Computed values

When the reaction F(g) → F(surface) on clean W(100) surface after uptake of 7.5 F atoms/nm² (0.80 nm² surface cell) is calculated with rev-vdW-DF2//r2SCAN+rVV10 (remark: r2SCAN+rVV10 missed its lab check; r2SCAN+rVV10's magnetism here may be an artefact), the average reaction energy from zero to this coverage is -5.68 eV. When the reaction H2O(g) → O(surface) + H2(g) on Ge(111)–H (one H per surface Ge) after uptake of 0.8 O per nm² (1.25 nm² surface cell) is calculated with RPBE//r2SCAN+rVV10 (remark: r2SCAN+rVV10 missed its lab check on metals), the average reaction energy from zero to this coverage is 0.10 eV. When the reaction HF(g) → HF(surface, split or whole) on a-Si3N4 with F and NH (rearranged) plus 5.2 adsorbed HF per nm² (1.16 nm² surface cell) is calculated with r2SCAN+rVV10 (remark: not checked against measurements; a rebuilt layer, which a real surface needn't reach; its edge-sharing tetrahedra may be unusually reactive; one patch of a glass that a learned potential made), the average reaction energy from zero to this coverage is -2.05 eV and the incremental reaction energy, averaged from 3.4 per nm² up to this coverage is -1.21 eV. We ran rev-vdW-DF2//r2SCAN+rVV10 on the reaction O(surface) + 1/2 S2(g) → S(surface) + 1/2 O2(g) on initially bare bixbyite Y2O3(111), after replacing 1.5 O per nm² by S (1.94 nm² cell) (remark: not checked against measurements) and found that its average reaction energy from zero to this coverage is 1.54 eV. We ran HSE06//r2SCAN+rVV10 on the reaction O(surface) + H2S(g) → S(surface) + H2O(g) on initially bare rutile TiO2(110), after replacing 7.8 O per nm² by S (1.15 nm² cell) (remark: not checked against measurements; sensitive to the slab's thickness) and found that its average reaction energy from zero to this coverage is 0.71 eV and its incremental reaction energy, averaged from 5.2 per nm² up to this coverage is 0.75 eV. We ran HSE06//r2SCAN+rVV10 on the reaction H(surface) + HBr(g) → Br(surface) + H2(g) on 4H-SiC(000-1) with a full H monolayer on the surface C atoms, after 6.1 nm⁻² of the H have been replaced by Br (0.98 nm² surface cell) (remark: r2SCAN+rVV10 missed its lab check on metals; on the hexagonally stacked one of this polytype's two terraces) and found that its average reaction energy from zero to this coverage is 1.12 eV and its incremental reaction energy, averaged from 3.1 per nm² up to this coverage is 1.43 eV. When the reaction Br(g) → Br(surface) on clean Ag(111) surface after uptake of 6.9 Br atoms/nm² (0.86 nm² surface cell) is calculated with rev-vdW-DF2//r2SCAN+rVV10 (remark: r2SCAN+rVV10 missed its lab check; a rebuilt layer, which a real surface needn't reach), the average reaction energy from zero to this coverage is -2.62 eV. When the reaction OH(surface) + 1/2 Cl2(g) → Cl(surface) + 1/2 O2(g) + 1/2 H2(g) on GaN(10-10), with one OH on each top Ga and one H on each top N, after replacing 4.1 OH per nm² by Cl (0.99 nm² cell) is calculated with HSE06//r2SCAN+rVV10 (remark: not checked against measurements), the average reaction energy from zero to this coverage is 1.16 eV. When the reaction O(surface) + 2 HBr(g) → 2 Br(surface) + H2O(g) on initially clean TiO2-ended tetragonal SrTiO3(001) slab in which 5.0 O nm⁻² have each been replaced by 2 Br (1.21 nm² surface cell) is calculated with RPBE//r2SCAN+rVV10 (remark: not checked against measurements; a rebuilt layer, which a real surface needn't reach), the average reaction energy from zero to this coverage is -0.84 eV and the incremental reaction energy, averaged from 2.5 per nm² up to this coverage is -0.29 eV. When the reaction O(surface) + 2 HCl(g) → 2 Cl(surface) + H2O(g) on structurally rearranged, initially clean (001) face of monoclinic ZrO2 with 5.6 oxygen atoms per square nanometer each replaced by 2 Cl (1.07 nm² surface cell) is calculated with r2SCAN+rVV10 (remark: not checked against measurements; a rebuilt layer, which a real surface needn't reach), the average reaction energy from zero to this coverage is -1.43 eV and the incremental reaction energy, averaged from 2.8 per nm² up to this coverage is -0.88 eV. When the reaction O(g) → O(surface) on initially bare Ir(100), after adsorbing 27.2 O per nm² (1.18 nm² cell) is calculated with r2SCAN+rVV10 (remark: this method missed its lab check; a rebuilt layer, which a real surface needn't reach), the average reaction energy from zero to this coverage is -4.20 eV. When the reaction H2O(g) → O(surface) + H2(g) on initially bare NiSi(010) surface (Pnma, shortest axis b) at an adsorbed O coverage of 3.5 nm⁻² (1.13 nm² surface cell) is calculated with rev-vdW-DF2//r2SCAN+rVV10 (remark: not checked against measurements; a rebuilt layer, which a real surface needn't reach; the starting surface has a lower form), the average reaction energy from zero to this coverage is -1.31 eV.